DFT-r2SCAN gives Sc substituting for Nb in Nb3Te4 [P63/m] (16.7% Sc) a D(E) averaged from about 0.4 eV below to about 0.4 eV above E_F of 0.438 states/eV per atom.
DFT-r2SCAN gives a neutral Ni-on-Pd antisite (next to 4 Au, 4 In and 3 Pd) in PdNiAuIn2 [P3m1] (30-atom cell) a D(E) averaged from about 0.4 eV below to about 0.4 eV above E_F of 0.459 states/eV per atom.